Calculated properties

When Br(O) in 2H-copper aluminum oxide (substitution level 1/16) is calculated with r²SCAN, the length of lattice vector a is 2.890 Å, the lattice parameter c is 11.68 Å, the average nearest-neighbor distance at the 4-coordinate dopant site is 2.463 Å and the relative change in mean atomic volume is 6.335 %.
When Pd substituting for Ag in Cr2AgSe4 (I41/amd) (1 in 4) is calculated with GGA-PBEsol, the length of lattice vector a is 7.395 Å, the lattice parameter c is 10.48 Å, the average nearest-neighbor distance at the 4-coordinate dopant site is 2.442 Å and the relative change in mean atomic volume is -1.208 %.
We ran r²SCAN on Al(Si) (next to 1 C) in Ge3SiC (Cm, #8) (doped with 7.14% aluminum) and found that its length of lattice vector a is 12.05 Å, its cell length b is 3.648 Å, its lattice parameter c is 9.042 Å, its mean separation between the doped site and its nearest neighbour (NN) is 1.976 Å and its relative change in mean atomic volume is 0.129 %.
When S(Sb) (next to 3 Ga and 1 In) in InGa3PSb3 (Amm2, #38) (substitution level 1/12) is calculated with r²SCAN, the length of lattice vector a is 4.305 Å, the cell length b is 8.507 Å, the lattice parameter c is 12.12 Å, the average nearest-neighbor distance at the 4-coordinate dopant site is 2.554 Å and the relative change in mean atomic volume is -0.915 %.